DFT results

amorphous InGaZnO4 with a low mass density of 5.24 g cm⁻³, Ga atom (bonded to 5 O; 3.93 Å from the defect) at an O vacancy with one H 2.3 Å away (charge +1; as H on metal; the missing O was bonded to 1 In, 1 Ga and 1 Zn; the metals nearest to the vacant site are In at 2.1 Å, Zn at 2.4 Å, Ga at 3.3 Å, In at 3.5 Å and Zn at 3.7 Å)
functional: r2SCAN meta-GGA
remark: not checked against measurements; a learned potential made the glass; includes a lasting rearrangement of the glass; without the cell's charged background, about 0.2 eV higher per unit of positive charge; with the core hole its sign may differ
initial-state Ga 1s binding energy relative to the average for gallium in the defect-free film: -0.02 eV
Ga 1s binding energy shift in the initial-state approximation, relative to the same atom without the defect: 0.01 eV

NiAl (nickel monoaluminide) (Pm-3m, #221), Cu on one Ni site paired with O displaced from the center of a second, vacant Ni site, CsCl-type, 108 sites, relaxed pair distance 2.06 Å, unrelaxed site spacing 2.86 Å, sharing 4 host nearest neighbours, 4 Al neighbours around O
functional: PBEsol on rescaled r²SCAN geometries
remark: not checked against measurements; may include binding to the vacancy beside O
E_bind (> 0 attractive, < 0 repulsive): 0.024 eV

bare TiO2(110) in the rutile structure, ordered monolayer of the carboxylic acid C19H38O2 (R-COOH → RCOO* + H*, R = octadecyl, H* on a surface anion), molecules packed at 5.23 per nm², 2 to a cell
functional: optB88-vdW on rev-vdW-DF2 geometries
remark: this kind of calculation missed its lab check; sensitive to the slab's thickness; such changes were mostly too negative; not every molecule is bonded to the surface; protons moved, so the layer isn't quite the equation's product
ΔWF upon coating (vacuum-level offset, band bending not included): -2.09 eV

a shorted capacitor of polar (Pca21) ZrO2 (111) between Cr(111) electrodes, 6 cation planes thick, bcc Cr strained to fit the film, abrupt single-domain model, polarization counted from cubic fluorite, planes counted from the interface that the polarization points away from
functional: r²SCAN+rVV10
remark: not checked against measurements; the electrode is strained by up to 6.5%; an electrode reconstructed
local density of states at the Fermi energy in cation plane 1: 0.078 per eV per cation
local density of states at the Fermi energy in cation plane 2: 0.0049 per eV per cation
local density of states at the Fermi energy in cation plane 3: 0.00028 per eV per cation
local density of states at the Fermi energy in cation plane 4: 0.00039 per eV per cation
local density of states at the Fermi energy in cation plane 5: 0.0059 per eV per cation
local density of states at the Fermi energy in cation plane 6: 0.12 per eV per cation

transition state for the gas-phase protolysis reaction HfH(CH3O)3 + H2 → HfH2(CH3O)2 + CH3OH, singlet reaction channel
functional: ωB97X-D3(BJ)
imaginary frequency ν‡ (absolute value): 1110 cm⁻¹
r_Hf–H (extra reactant–reactant bond): 2.13 Å
Mayer bond order of the extra hafnium–hydrogen bond connecting the two reactant fragments: 0.19
sum of Hirshfeld charges on the atoms of the first reactant: 0.03 e

Si2N2O (amorphous), reaction Si-N + H2S → Si-SH + H-N of one molecule with one Si-N bond, at one 1.69 Å bond picked as typical, with the attacked Si bonded to 3 N and 1 O, and the leaving N to 3 Si at angles of 121° and 139° to the bond, before the molecule comes
functional: r²SCAN+rVV10
remark: a learned potential made the glass
Bader charge on the attacked Si atom: 3.09 e
partial charge (Bader) on the leaving N: -2.33 e

amorphous In-Zn oxide (In:Zn = 1:3), O atom (bonded to 1 In and 3 Zn; 2.81 Å from the defect) at an O vacancy with one H 3.2 Å away (charge -1; as H on metal; the missing O was bonded to 4 Zn; the metals nearest to the vacant site are Zn at 1.5 Å, Zn at 1.6 Å, Zn at 2.0 Å, Zn at 2.7 Å and Zn at 3.2 Å)
functional: HSE06 on r²SCAN geometries
remark: such values missed their lab check; a learned potential made the glass; it may ionize in a larger cell; metals trap two of the electrons, and in HSE06 such forms are almost never as stable as charge +1
nuclear quadrupole coupling constant C_Q of ¹⁷O: -2.24 MHz

alpha-bismuth triselenide, zirconium substituting for bismuth (Zr(Bi)), under the most favourable growth conditions for the dopant, Δμ_Zr = -3.26 eV and Δμ_Bi = 0 eV relative to the elemental phases
functional: r²SCAN+rVV10 with HSE06 band edges
remark: not checked against measurements
defect formation energy of the +1 charge state for EF at the valence band edge: -0.34 eV
formation energy (EF = Eg/2): 0.07 eV

zinc-blende SiGe (F-43m), interstitial F next to interstitial O, an ordered alloy, charge 0, spin 1/2, about Cs symmetry, nucleus: Ge with 4 Si at 2.40 Å, 3.83 Å from the atom with the most spin
functional: r²SCAN on HSE06 geometries
remark: this charge is never the stable one; sensitive to the k-mesh
site spin magnetisation (Voronoi-cell integration): 0.044 electrons

alpha-quartz germanium oxide, phosphorus-vacancy pair (P(Ge)–V(Ge)), charge -1, atom: O with 1 P at 1.47 Å, 1.5 Å from the defect
functional: r2SCAN meta-GGA
QTAIM atomic charge of O in the ground state: -1.48 e
defect-induced change in the Bader charge on oxygen: -0.22 e

monoclinic gallia, aluminum-magnesium pair (Al(Ga)–Mg(Ga)), charge +1, spin 1, on the Ga site with 6 O at a mean 2.00 Å and the Ga site with 6 O at a mean 2.00 Å, about C1 symmetry, nucleus: O with 2 Ga at 1.86 to 1.87 Å and 1 Al at 1.88 Å, 5.12 Å from the atom with the most spin
functional: DD-PBE0 on HSE06 geometries
isotropic ¹⁷O hyperfine constant A_iso: -5.27 MHz
¹⁷O dipolar hyperfine coupling T (A∥ = a_iso + 2T): -4.68 MHz
¹⁷O CQ: 5.90 MHz
site spin magnetisation (Voronoi-cell integration): 0.051 electrons

ZrB2 (zirconium boride) (P6/mmm, #191), tantalum interstitial (Ta(i))
functional: RPBE on r²SCAN geometries
remark: not checked against measurements; may not be converged with the cell's size
heat of solution of Ta from bulk tantalum: 12.78 eV

near-interfacial O_i defect in a heterostructure of HfO2/SiO2 on Si0.75Ge0.25(001) epitaxially strained to Si, a-SiO2, 0.9 Å from interface 1 = upper Si0.75Ge0.25(001) surface in contact with SiO2, 2-fold Si-bonded in the 0 state, 2-fold in the -2 state
functional: HSE06 hybrid DFT
remark: one site in one model; its rebonding leaves an atom further out short of a bond; the defect moves or rebonds away from this site
net spin moment, q = 0: 0.00 μ_B
shortest bond length of the O atom, to Si, charge state 0: 1.626 Å
IAO-based partial atomic charge on O at total charge 0: -0.92 e

cubic boron monoarsenide (F-43m, #216), chlorine substituting for arsenic (Cl(As)), in the q = +2 charge state
functional: r2SCAN meta-GGA
remark: rough, as an atom is too loosely held to be harmonic
spring constant along the Cl–B axis for each of the 2 nearest B atoms: -2.1 eV/Å²
Cl–B bond-stretching force constant k (3rd–4th closest B atoms): -2.1 eV/Å²

HCOOH* dissociation into HCO* and OH* on Ru(0001) with 2.9 preadsorbed CH2CHCH2 per nm², surface cell area 1.02 nm²
functional: harmonic transition-state theory on RPBE//rev-vdW-DF2
remark: any barrier to entering the layer is left out
log10 of the unblocked reaction probability per gas-surface encounter at 300 °C (no blocking by the layer): -8.8

wet-etch step in which aqueous HF2⁻ breaks the Si-Ge bond of the SiGe cluster model Si(OH)3-Ge(GeH3)3, 3 additional explicit water molecules, 1 M etchant, associative mechanism
functional: PBE0-D3(BJ)/SMD//B3LYP-D4
remark: this method missed its lab check; ωB97M-V's barriers for Ge and SiGe are far above those from measured etch rates
free energy of activation ΔG_act (25 °C, max. rise from reactants or any prior minimum): 57.5 kJ mol⁻¹
base-10 logarithm of the per-bond Eyring rate in s⁻¹ at 25 °C and an etchant concentration of 1 mol L⁻¹: 2.7